According to r2SCAN+rVV10, GeH4 adsorbed on bare bixbyite In2O3(111) (coverage 0.56 per nm², reacted: split into GeH3 (on O) and H (on O), 1 Ge-H bond opened) (remark: not checked against measurements; electrons probably enter the slab's conduction band, so it's sensitive to the cell and method; other products may be lower) has an adsorption energy of the reacted state relative to the gas-phase molecule (negative if exothermic) of -0.68 eV.
According to DFT-LDA, perovskite-phase SrTiO₃ with Ca occupying 4 of the Sr sites in 8 formula units (one quasi-random cell, (001) film clamped to the lattice of SrMoO3, space group Pm) (remark: not checked against measurements; the perovskite cell's tilts and polarity may come from its cation order; for one orientation of the dopants) has an energy of the strained cell relative to the stress-free cell of 47.1 meV per formula unit.